Simulation summary

Calculations on the gas-phase reaction SiBr(OMe)3 → Si(OMe)3 + Br with r²SCAN-D4//PBE0-D3(BJ) yield a bond dissociation enthalpy, ΔH_298 of 418.1 kJ mol⁻¹.
With r²SCAN-D4//PBE0-D3(BJ), we obtain for the gas-phase reaction MgCp2(NH3) → MgCp2 + NH3 (remark: not checked against measurements) a bond dissociation enthalpy, ΔH_298 of 35.3 kJ mol⁻¹.
Calculations on the gas-phase reaction Rh(acnac)3 → Rh(acnac)2 + acnac (acnac: 4-methylamino-3-penten-2-onato) with ωB97M(2)//PBE0-D3(BJ) (remark: not checked against measurements) yield a bond dissociation enthalpy, ΔH_298 of 309.6 kJ mol⁻¹.
Calculations on the gas-phase reaction AlCl3(NHMe2) → AlCl3 + HNMe2 with r²SCAN-D4//PBE0-D3(BJ) (remark: this method missed its lab check) yield a bond dissociation enthalpy, ΔH_298 of 180.1 kJ mol⁻¹.
Calculations on the gas-phase reaction WCl4(OH)2 → WCl4(OH) + OH with ωB97M-V//PBE0-D3(BJ) (remark: not checked against measurements) yield a bond dissociation enthalpy, ΔH_298 of 271.4 kJ mol⁻¹, a ΔG_rxn at 298 K and 1 bar of 220 kJ mol⁻¹, a ΔG_rxn at 500 K and 1 bar of 185 kJ mol⁻¹ and a ΔG_rxn at 700 K and 1 bar of 151 kJ mol⁻¹.
Calculations on the gas-phase reaction ZnH(NiPr2) → ZnH + NiPr2 with PBE0-D3(BJ) (remark: not checked against measurements) yield a bond dissociation enthalpy, ΔH_298 of 286.8 kJ mol⁻¹ and a ΔS of reaction at T = 298 K and p = 1 bar of 163 J/(mol K).
With PBE0-D3(BJ), we obtain for the gas-phase reaction Cu(acac)(py) → Cu(acac) + pyridine (acac: acetylacetonato, py: pyridine) (remark: this method missed its lab check) a bond dissociation enthalpy, ΔH_298 of 130.6 kJ mol⁻¹ and a ΔS of reaction at T = 298 K and p = 1 bar of 158 J/(mol K).
Calculations on the gas-phase reaction BiF → Bi + F with CCSD(T)//PBE0-D3(BJ) (remark: not checked against measurements; spin-orbit coupling is treated only roughly) yield a bond dissociation enthalpy, ΔH_298 of 365.1 kJ mol⁻¹.
With ωB97M-V//PBE0-D3(BJ), we obtain for the gas-phase reaction InH → In + H (remark: not checked against measurements; spin-orbit coupling is treated only roughly) a bond dissociation enthalpy, ΔH_298 of 242.5 kJ mol⁻¹, a ΔG_rxn at 298 K and 1 bar of 218 kJ mol⁻¹, a ΔG_rxn at 500 K and 1 bar of 201 kJ mol⁻¹ and a ΔG_rxn at 700 K and 1 bar of 184 kJ mol⁻¹.
With r²SCAN-D4//PBE0-D3(BJ), we obtain for the gas-phase reaction PH3 → PH2 + H a bond dissociation enthalpy, ΔH_298 of 332.3 kJ mol⁻¹.
Calculations on the gas-phase reaction AsH2Cl → AsH2 + Cl with ωB97M-V//PBE0-D3(BJ) yield a bond dissociation enthalpy, ΔH_298 of 307.2 kJ mol⁻¹, a ΔG_rxn at 298 K and 1 bar of 271 kJ mol⁻¹, a ΔG_rxn at 500 K and 1 bar of 246 kJ mol⁻¹ and a ΔG_rxn at 700 K and 1 bar of 221 kJ mol⁻¹.
With ωB97M-V//PBE0-D3(BJ), we obtain for the gas-phase reaction SnCl4(py) → SnCl4 + pyridine (py: pyridine) (remark: not checked against measurements) a bond dissociation enthalpy, ΔH_298 of 64.0 kJ mol⁻¹, a ΔG_rxn at 298 K and 1 bar of 18 kJ mol⁻¹, a ΔG_rxn at 500 K and 1 bar of -15 kJ mol⁻¹ and a ΔG_rxn at 700 K and 1 bar of -48 kJ mol⁻¹.
Calculations on the gas-phase reaction WPhF5 → WF5 + Ph with r²SCAN-D4//PBE0-D3(BJ) (remark: not checked against measurements) yield a bond dissociation enthalpy, ΔH_298 of 252.3 kJ mol⁻¹.
With ωB97M-V//PBE0-D3(BJ), we obtain for the gas-phase reaction Hf(NH2)(OMe)3 → Hf(NH2)(OMe)2 + OMe (remark: not checked against measurements) a bond dissociation enthalpy, ΔH_298 of 483.3 kJ mol⁻¹, a ΔG_rxn at 298 K and 1 bar of 435 kJ mol⁻¹, a ΔG_rxn at 500 K and 1 bar of 398 kJ mol⁻¹ and a ΔG_rxn at 700 K and 1 bar of 361 kJ mol⁻¹.
With r²SCAN-D4//PBE0-D3(BJ), we obtain for the gas-phase reaction Te(SiH3)2 → Te(SiH3) + SiH3 (remark: spin-orbit coupling is treated only roughly) a bond dissociation enthalpy, ΔH_298 of 249.5 kJ mol⁻¹.
Calculations on the gas-phase reaction Ti(NEtMe)(OMe)3 → Ti(NEtMe)(OMe)2 + OMe with CCSD(T)//PBE0-D3(BJ) (remark: not checked against measurements) yield a bond dissociation enthalpy, ΔH_298 of 408.1 kJ mol⁻¹.
With CCSD(T)//PBE0-D3(BJ), we obtain for the gas-phase reaction BMe2(NMe2) → BMe2 + NMe2 (remark: not checked against measurements) a bond dissociation enthalpy, ΔH_298 of 520.2 kJ mol⁻¹.
With CCSD(T)//PBE0-D3(BJ), we obtain for the gas-phase reaction InF3(NCMe) → InF3 + MeCN (NCMe: acetonitrile) a bond dissociation enthalpy, ΔH_298 of 107.5 kJ mol⁻¹.
Calculations on the gas-phase reaction Hf(NCO)4 → Hf(NCO)3 + NCO with ωB97M(2)//PBE0-D3(BJ) (remark: not checked against measurements) yield a bond dissociation enthalpy, ΔH_298 of 532.1 kJ mol⁻¹.
Calculations on the gas-phase reaction InCl2(OCH2CF3) → InCl2 + OCH2CF3 with CCSD(T)//PBE0-D3(BJ) (remark: not checked against measurements) yield a bond dissociation enthalpy, ΔH_298 of 312.8 kJ mol⁻¹.
Calculations on the gas-phase reaction YI → Y + I with PBE0-D3(BJ) (remark: not checked against measurements) yield a bond dissociation enthalpy, ΔH_298 of 352.0 kJ mol⁻¹ and a ΔS of reaction at T = 298 K and p = 1 bar of 96 J/(mol K).
With ωB97M(2)//PBE0-D3(BJ), we obtain for the gas-phase reaction SiMe3(NHMe) → SiMe3 + NHMe (remark: not checked against measurements) a bond dissociation enthalpy, ΔH_298 of 429.7 kJ mol⁻¹.
Calculations on the gas-phase reaction Ti(NMe2)4(NHMe2) → Ti(NMe2)4 + HNMe2 with r²SCAN-D4//PBE0-D3(BJ) (remark: not checked against measurements; a ligand is only loosely held) yield a bond dissociation enthalpy, ΔH_298 of 21.2 kJ mol⁻¹.
With ωB97M-V//PBE0-D3(BJ), we obtain for the gas-phase reaction Ag(iPrCp) → Ag + iPrCp (remark: not checked against measurements) a bond dissociation enthalpy, ΔH_298 of 140.8 kJ mol⁻¹, a ΔG_rxn at 298 K and 1 bar of 102 kJ mol⁻¹, a ΔG_rxn at 500 K and 1 bar of 74 kJ mol⁻¹ and a ΔG_rxn at 700 K and 1 bar of 46 kJ mol⁻¹.